F solute atom at the [11̄0]-axis Σ11 symmetric tilt CSL boundary on the (113) plane of fcc Cu, 1 solute atom per 0.85 nm² by RPBE (remark: the same calculation in r2SCAN missed its lab check) → segregation energy from a substitutional site in bulk Cu (negative if bound) (most stable site) -0.40 eV